compound; symmetry; method; remark; net magnetic moment μ [Bohr magnetons per atom]
AgB6BiHf4; No. 156; GGA-PBEsol; -; 0.00
ordered GeTe0.75S0.25; No. 13; r²SCAN+rVV10; -; 0.00
Ba2CaH2O2; No. 139; HSE; -; 0.00
Ba2O7Ra2; No. 65; r²SCAN+rVV10; -; 0.00
corundum-type O3V2; No. 167; HSE; the magnetic order is undecided; 0.00
Ti-Pd-Zn compound TiPd3Zn2; No. 10; r²SCAN; the magnetic order is undecided; 0.00
HgP3Si21Zn3; No. 164; r²SCAN+rVV10; -; 0.00
ordered Cs0.5Na2Li0.5Lu5O9; No. 12; r²SCAN; -; 0.00